{"formula": "the gas-phase reaction TiI2 → TiI + I", "xc": "a collision-limit estimate on PBE0-D3(BJ)", "remark": "not checked against measurements", "common logarithm of an upper bound on the high-pressure-limit rate constant in s⁻¹ at 200 °C": -21.4, "common logarithm of an upper bound on the high-pressure-limit rate constant in s⁻¹ at 300 °C": -14.8, "common logarithm of an upper bound on the high-pressure-limit rate constant in s⁻¹ at 400 °C": -10.2}
{"formula": "HfO2/SiO2 on Si(001) (model 2)", "case": "mean line of the regular Si atoms inside the amorphous SiO2 on the channel's lower face in a stack", "xc": "HSE06 ΔSCF", "remark": "one small model of the interface; the frozen core made Si's shifts 12% too large in test molecules; includes this model's interface dipole", "Si 2p chemical shift from the average binding energy in the bulk-like region of the elemental Si [eV]": 3.47}
{"formula": "Mo(CO)6/(2×1)-O/Mo(110) with half a monolayer of threefold-site O", "case": "0.89 intact molecules per nm²", "xc": "RPA@PBEsol//r²SCAN+rVV10", "remark": "not checked against measurements; at best metastable, as a reacted form is lower in r2SCAN+rVV10", "adsorption energy E_ads (negative = exothermic) [eV]": -0.32}
{"formula": "zinc-blende SiGe", "sg": "F-43m, no. 216", "case": "silicon-site vacancy (V_{Si}), an ordered alloy, charge +1, spin 1/2, about C3v symmetry, nucleus: Si with 4 Ge at 2.40 to 2.41 Å, 2.41 Å from the atom with the most spin, mean of 3 alike", "xc": "r²SCAN on HSE06 geometries", "remark": "sensitive to the k-mesh", "Voronoi spin population of the atom [electrons]": 0.040}
{"formula": "subsurface C_i in Ir(111)", "case": "C coverage of 1.7 atoms/nm², most favorable site at most 2.15 Å beneath the surface", "xc": "rev-vdW-DF2", "remark": "this method missed its lab check on pure metals", "absorption energy E_abs (C from gaseous CH4 minus 2 H2, negative values exothermic) [eV]": 2.83, "energy relative to the C adatom [eV]": 1.36}
{"formula": "amorphous SiO2 surface bearing 4.1 OH groups per nm²", "case": "Mo(C6H6)2 adsorbed on a full inhibitor layer of acetic acid (bound by AcOH + OH* → C2H3O2* + H2O; 3.4 per nm²), less one molecule per cell,, 1.45 nm² of surface per supercell", "xc": "transition-state theory on HSE06-D3(BJ)//r²SCAN+rVV10", "remark": "not checked against measurements; a structure isn't fully relaxed; one patch of a glass that a learned potential made; the slab has a lower form; with estimated vibrations", "Arrhenius activation energy Ea,des for desorption of the intact molecule, T = 250 °C [eV]": 0.46, "log10 of the rate constant for non-dissociative desorption in s⁻¹ at 150 °C": 10.9, "log10 of the rate constant for non-dissociative desorption in s⁻¹ at 250 °C": 12.0, "log10 of the rate constant for non-dissociative desorption in s⁻¹ at 350 °C": 12.7}
{"formula": "amorphous oxide with a metal composition of In:Ga:Zn = 1:3:2", "case": "O atom (bonded to 2 Ga and 1 Zn; 3.09 Å from the defect) at an O vacancy (charge +2; the missing O was bonded to 2 In and 1 Ga; nearest metals Ga at 2.0 Å, Ga at 2.4 Å, In at 2.4 Å, In at 3.0 Å and Ga at 3.0 Å)", "xc": "HSE06 on r²SCAN geometries", "remark": "such values missed their lab check; a learned potential made the glass; includes a lasting rearrangement of the glass; the sign means little, as η is near 1", "C_Q(¹⁷O) [MHz]": 5.58}
{"formula": "an adlayer of atomic Mo on Si-terminated tetragonal MoSi2(112)", "case": "1.24 nm² cell", "xc": "rev-vdW-DF2", "remark": "not checked against measurements; the surface itself rearranges; at best metastable in rev-vdW-DF2; lies above a mixture of thinner and denser layers in rev-vdW-DF2; may be far too high, as forms that rebuild the surface were set aside", "average formation energy per adsorbate at a coverage of 12.9 nm⁻², relative to bulk Mo [eV]": 0.66}